Calculated properties

Crystal & Space group & System & Functional & Remark & Result & measured \\
\hline
La₂YAl₃O₉ & P3̄m1, no. 164 & +1.6% uniaxial strain along [11-20] & SevenNet-l3i5 (machine-learned potential) & - & atomic volume 10.9 Å3/atom & - \\
trimanganese carbide & Pnma, no. 62 & - & LDA & doubtful: it includes the strain energy of another functional's geometry & heat of formation -0.22 eV/atom & formation enthalpy = -15.062 kJ/mol (298 K) \\
CdHgSTe & P4/mmm & at 4.5 GPa & GGA-PBEsol & - & lattice parameter along the a axis 3.976 Å; c-axis lattice parameter 5.702 Å; density ρ 8.706 g/cm³; mean NN distance 2.812 Å; distance from mercury to the closest atom in its first coordination shell 2.812 Å; longest Hg–neighbour distance in the first coordination sphere 2.851 Å & - \\
InAgO & P4/mmm, no. 123 & - & GGA-PBEsol & doubtful & mean carrier speed at the Fermi energy 6.509 10⁵ m/s & - \\
ordered Nb₀.₇₅Ta₀.₂₅O₂ & C222, no. 21 & - & revTPSS & - & mean density of states in a window of roughly ±0.4 eV centred on E_F 0.205 states/eV per atom & - \\
Pb₃C₂Ge & P3m1, no. 156 & +0.75% biaxial strain in the (0001) plane & MACE-MPA-0 (machine-learned potential) & - & atomic volume 22.7 Å3/atom & - \\
titanium(III) bromide & - & ultrathin sheet, on the lattice of TiCl3 & GGA-PBEsol & - & mean density of states in a window of roughly ±0.2 eV centred on E_F 0.581 states/eV per atom; max. atomic spin moment m_s 0.710 Bohr magnetons & - \\
Sr₂Ca₂Sb₂O & Imm2, no. 44 & - & r²SCAN & - & lowest zone-center optical phonon frequency (negative if imaginary) 65.39 cm^-1 & - \\
Sr₂CP₂Cl₂ & C2/m, no. 12 & -1% biaxial strain in the (001) plane & PET-OMat-S+D3(BJ) (machine-learned potential) & - & strain energy E_s 0.522 meV atom⁻¹; average in-plane normal stress (+ tensile, − compressive) -0.330 GPa & - \\
Cs₂AgGaCl₆ & P3̄m1, no. 164 & +1.6% uniaxial strain along [0001] & PW91 & doubtful & directional harmonic mean hole mass ⟨1/m_h*⟩⁻¹ 4.559 m_e & - \\
stannous sulfide & - & ultrathin sheet & revPBE & doubtful & electron effective mass 0.90 m_e & - \\
ordered Ga₀.₂₅Al₀.₇₅N & Pmm2, no. 25 & - & GGA-PBE & - & atomic volume 10.4 Å3/atom & - \\